DFT results

Q: What does r2SCAN+rVV10 give for O6Si2V (P-1)?
A: The shear modulus G is 25 GPa and the Young's modulus is 64 GPa.

Task: estimate the r2SCAN+rVV10 result for Bi2Br3O4Tl3 (P4/mmm).
Answer: shear modulus G 20 GPa and Young's modulus 52 GPa

Task: estimate the r2SCAN+rVV10 result for F2K (I4/mmm).
Answer: shear modulus G 12 GPa and Young's modulus 31 GPa

Q: What does r2SCAN meta-GGA give for C5TaW4 (R-3m) (spin-unpolarized)?
A: The shear modulus G is 224 GPa and the Young's modulus is 563 GPa.